Simulation summary

polar Pca2₁ phase of HfO₂ with 6.25 cat.% La and 6.25 cat.% Ta, polar-phase (001) in-plane lattice, ε∥ = -2%, this phase in its lowest-energy epitaxial orientation, single quasirandom Hf₂₈La₂Ta₂O₆₄ supercell
functional: r²SCAN+rVV10
mean Bader charge of La: 2.14 e
mean Bader charge of Hf: 2.73 e
mean Bader charge of Ta: 3.03 e
mean Bader charge of O: -1.35 e

hexagonal La₂O₃, Hᵢ–Ge_La center, charge +1, spin 1/2, about Cs symmetry, nucleus: La with 7 O at 2.33 to 2.75 Å and 1 H at 2.88 Å, 4.03 Å from the atom with the most spin, mean of 2 alike
functional: HSE06
remark: this charge is never the stable one; the isotropic part lacks core polarization
principal ¹³⁹La hyperfine value (smallest in size): 12.2 MHz
principal ¹³⁹La hyperfine value (middle in size): 12.7 MHz
principal ¹³⁹La hyperfine value (largest in size): 16.6 MHz

monoclinic ZrO₂ (space group P2₁/c, no. 14), Sr_Zr–Si_Zr center, charge -1, spin 1/2, about C1 symmetry, nucleus: Sr with 8 O at 2.27 to 3.05 Å, part of the defect, 4.59 Å from the atom with the most spin
functional: HSE06
remark: this charge is never the stable one; the isotropic part lacks core polarization
principal ⁸⁷Sr hyperfine value (smallest in size): -1.62 MHz
principal ⁸⁷Sr hyperfine value (middle in size): -1.64 MHz
principal ⁸⁷Sr hyperfine value (largest in size): -5.72 MHz

the reaction SiHCl3* → SiCl3* + H* on Si-terminated TaSi2(10-12) precovered with 7.9 Cl per nm², 1.53 nm² cell
functional: RPBE//rev-vdW-DF2
remark: the surface itself rearranges; counts from the reactant's rearranged layer; the top may be too high, as its layer is in a higher form than the reactant's; may include a further rebuilding of the surface
energy of the transition state relative to the gas-phase reactant: 2.79 eV